According to PBEsol, Na2La4Ta2S11O (space group P1) has a highest zone-centre vibration of the computed cell of 632.0 cm⁻¹, an energy of mixing from NaLa2TaO6 and NaLa2TaS6 in the P21/c structure of 16.18 meV/atom and a hole mass (harmonic mean over directions) of 0.724 m_e.

According to r2SCAN, YScGa2 (space group Amm2, no. 38) has a volume of 22.0 Å³ per atom.

At the LDA level, Ba2BiTaO6 (space group C2/m) shows a mean electronic relative permittivity of 5.653 and a long-wavelength refractive index (mean over directions) of 2.378.

According to MACE-MPA-0 (machine-learned potential), YNi3Cu2 (space group P6/mmm) (-0.75% biaxial strain in the (0001) plane) has a lowest optical phonon at the zone centre (negative if imaginary) of 59.24 cm⁻¹.

According to r2SCAN, VRh3 (space group Pm-3m, no. 221) (+2.4% uniaxial strain along [001], other dimensions held) has a computed band gap of 0.00 eV.

According to PET-MAD-S 1.6+D3(BJ) (machine-learned potential), Cs2K3NaH4Br2 (space group Amm2, no. 38) (remark: without LO-TO splitting) has a top optical phonon of 895 cm⁻¹.

At the LDA level, NiPtAl2 (space group Fm-3m, no. 225) shows an energy of formation of -0.83 eV per atom.

According to HSE06, Sr2YScNi4Zn2 (space group C222, no. 21) has an energy of formation of -0.17 eV per atom.

At the PBEsol level, LaScCuSi2 (space group I-4m2, no. 119) shows a lowest optical phonon at the zone centre (negative if imaginary) of 113.8 cm⁻¹, a resistivity from phonons at 300 K (in the basal plane) of 68.05 μΩ cm, a resistivity from phonons at 300 K (along c) of 33.17 μΩ cm, an electron-phonon coupling constant λ of 0.356 and an electrons' mean free path at 300 K of 4.747 nm.

According to HSE06, Hf2TiAl (space group Fm-3m, no. 225) (remark: doubtful) has an energy of formation of -0.22 eV per atom.

According to HSE06, CdZn2HgSe3Te (space group Cm, no. 8) has a computed band gap of 0.80 eV.

According to MACE-MPA-0 (machine-learned potential), CdHg2ZnTe3S (space group Cm, no. 8) has a shear modulus (Hill average) of 15.02 GPa, a Young's modulus (Hill average) of 39.91 GPa, a highest zone-centre vibration of the computed cell of 227.6 cm⁻¹, an energy of mixing from CdHg2ZnTe4 and CdHg2ZnS4 in the Cm structure of 21.53 meV/atom, a Poisson's ratio (Hill average) of 0.329 and a longitudinal speed of sound in a polycrystal of 3.042 km/s.

According to PBEsol, Pb3Sn3SeS5 (space group Cm, no. 8) (+0.75% biaxial strain in the (100) plane) has a volume of 25.9 Å³ per atom.

According to HSE06, Na2GeTeO6 (space group R-3, no. 148) has a lowest optical phonon at the zone centre (negative if imaginary) of 90.56 cm⁻¹.

At the PET-MAD-S 1.6 (machine-learned potential) level, In5GaSb6 (space group P3m1, no. 156) shows an elastic constant C44 of 16.58 GPa, a Poisson's ratio (Hill average) of 0.295, a Vickers hardness (empirical estimate) of 3.152 GPa, a longitudinal speed of sound in a polycrystal of 3.581 km/s, a transverse speed of sound in a polycrystal of 1.931 km/s and an elastic Debye temperature of 198.1 K.

At the HSE06 level, CaTi2O5 (space group C2, no. 5) (remark: doubtful: the cell isn't fully relaxed) shows a volume of 11.8 Å³ per atom.

At the r2SCAN level, TiNb5N6 (space group P-62m, no. 189) shows a volume of 10.5 Å³ per atom.

According to TM, W2Al (space group I4/mcm, no. 140) has a volume of 15.2 Å³ per atom.

According to HSE06, LiZn2ScSe4 (space group I-42m, no. 121) (on the lattice of LiZn2GaSe4) has a mean distance to the nearest neighbour of 2.459 Å and a mean distance from the Sc site to its 4 nearest neighbours of 2.537 Å.

According to PET-OMat-S (machine-learned potential), Ta2Nb2AsSb3 (space group Pmm2) has a shear modulus (Hill average) of 67.02 GPa, a Young's modulus (Hill average) of 173.2 GPa, a Poisson's ratio (Hill average) of 0.292, a longitudinal speed of sound in a polycrystal of 4.794 km/s, a transverse speed of sound in a polycrystal of 2.597 km/s and an elastic Debye temperature of 314.6 K.

At the EAM (force field) level, Co2Cu2Al (space group I4/mmm, no. 139) shows an elastic constant C44 of 85.30 GPa, a Poisson's ratio (Hill average) of 0.356, a longitudinal speed of sound in a polycrystal of 4.300 km/s, a transverse speed of sound in a polycrystal of 2.035 km/s and an elastic Debye temperature of 294.4 K.

According to r2SCAN, MoVW2 (space group F-43m) has an energy of formation of -0.10 eV per atom.

At the PBEsol level, RbAuSe2O8 (space group P-1, no. 2) shows a static permittivity of 7.6.

At the DD-r2SCANH level, Cs2ScBiTe4 (space group P2/m, no. 10) shows a computed band gap of 2.33 eV.

At the HSE06 level, TiNbWAg (space group Pmmm, no. 47) (remark: doubtful: it includes the strain energy of another functional's geometry) shows an energy of formation of 0.22 eV per atom.

At the HSE03 level, Au2AgZn (space group P4/mmm) (remark: without LO-TO splitting) shows a top optical phonon of 165 cm⁻¹.

According to r2SCAN, Ti2TaGeSi5 (space group C2, no. 5) has an energy of formation of -0.47 eV per atom.

According to vdW-DF3-opt2, HfNbF6 (space group Fm-3m, no. 225) (remark: doubtful: a missing or small moment may come from starting with too little spin, or none; without LO-TO splitting) has a top optical phonon of 535 cm⁻¹.

According to RPA@r2SCAN, Au3Cd (space group Pm-3m) has an energy of formation of -0.17 eV per atom.

According to PET-OMat-S+D3(BJ) (machine-learned potential), In3AlP3As (space group Cm, no. 8) has an energy of formation of -0.26 eV per atom.

At the r2SCAN+rVV10 level, Al4Se3S3 (space group P1) shows a mean electron mass of 0.51 electron masses.

At the HSE06 level, hexagonal La2O3 (space group P-3m1) (+2.4% biaxial strain in the (10-10) plane, other dimensions held) shows a computed smallest direct gap of 5.361 eV. In the lab, La2O3 (C-form, Ia-3) shows an optical gap of 5.6 eV (film, onset of strong absorption, UV absorption edge).